DFT results

InGaZnO4 quenched into the amorphous state at 3 K ps⁻¹, In atom (with a share of the trapped electrons; neighbours O at 2.20, 2.22 and 2.24 Å; nearest metal Zn at 2.96 Å; 3.88 Å from the defect) at interstitial H (charge -1; as a hydroxyl; nearest metals Zn at 2.3 Å, Ga at 2.3 Å, In at 2.5 Å, Ga at 2.8 Å and In at 2.8 Å) by DFT-r2SCAN (remark: not checked against measurements; a learned potential made the glass; it may ionize in a larger cell; metals trap two of the electrons, and in HSE06 such forms are almost never as stable as charge +1; without the cell's charged background, about 0.2 eV higher per unit of positive charge; with the core hole its sign may differ) → initial-state In 1s core-level binding energy shift relative to the In average in the defect-free film 0.19 eV, In 1s BE shift (initial state only, same atom, defective minus pristine) -0.27 eV
amorphous indium gallium oxide with an atomic In:Ga ratio of 1:1, In atom (bonded to 5 O; 3.75 Å from the defect) at an O vacancy holding one H (charge +1; as H on metal; the missing O was bonded to 2 In and 1 Ga; nearest metals Ga at 1.7 Å, In at 2.1 Å, In at 2.8 Å, Ga at 3.1 Å and Ga at 3.2 Å) by DFT-r2SCAN (remark: not checked against measurements; a learned potential made the glass; without the cell's charged background, about 0.2 eV higher per unit of positive charge; with the core hole its sign may differ) → initial-state In 1s core-level binding energy shift relative to the In average in the defect-free film 0.16 eV, In 1s BE shift (initial state only, same atom, defective minus pristine) 0.07 eV